transition-state theory on rev-vdW-DF2//r2SCAN+rVV10 gives the reaction O-H* + Mo(NtBu)2(NMe2)2 → O-Mo(NtBu)2(NMe2)* + HNMe2 (Mo(NtBu)2(NMe2)2 = bis(tert-butylimido)bis(dimethylamido)molybdenum) at a full inhibitor layer of butylphosphonic acid (bound by BuPO3H2 + OH* → PC4H10O3* + H2O; 3.4 per nm²), less one molecule per cell, on amorphous SiO2 with 4.1×10¹⁴ OH/cm² (1.45 nm² cell, gas at 10 Pa) (remark: not checked against measurements; a lower path may exist; one patch of a glass that a learned potential made; the slab has a lower form; with estimated vibrations) a log10 of the net rate per site in s⁻¹, ignoring competing reactions (150 °C) of -14.2, a log10 of the net rate per site in s⁻¹, ignoring competing reactions (250 °C) of -11.5 and a log10 of the net rate per site in s⁻¹, ignoring competing reactions (350 °C) of -10.2.